Simulation summary

silicon-I, V_{Si}–Te_{Si} pair, charge +1, spin 1/2, about Cs symmetry, nucleus: Si with 4 Si at 2.36 Å, 3.81 Å from the atom with the most spin | DD-PBE0 on HSE06 geometries (remark: the isotropic part lacks core polarization) | ²⁹Si isotropic hyperfine coupling constant: -22.0 MHz | anisotropic ²⁹Si hyperfine constant b (A∥ = a + 2b): -4.70 MHz
4H-SiC (space group P63mc), Ti on Si's site next to a vacancy of C, 4H polytype, charge -1, spin 1/2, on the hexagonal site of C and the quasi-cubic site of Si, about Cs symmetry, nucleus: Si with 4 C at 1.85 to 1.89 Å, 3.12 Å from the atom with the most spin, mean of 2 alike | HSE (remark: the isotropic part lacks core polarization) | ²⁹Si isotropic hyperfine coupling constant: -10.8 MHz | anisotropic ²⁹Si hyperfine constant b (A∥ = a + 2b): 0.37 MHz